First-principles data

Compound & System & Theory & Remark & N-F bond distance [angstrom] & Bond length between adsorbate N and surface O [angstrom] & Δz above the uppermost heavy atom of the adsorbate-free surface [angstrom] \\
\hline
amorphous SiO2 with 4.1 OH per nm² & N atom (in FN; bonded to F, and to O of the surface) of reacted NF3 (split into FNO (with O from the slab, with no bond to the surface) and 2 × F (on Si)), coverage 0.69 per nm² & r2SCAN+rVV10 & one small patch, and a learned potential made the glass; the surface is metastable, as it has a lower form; other products may be lower & 1.64 & 1.11 & 1.1 \\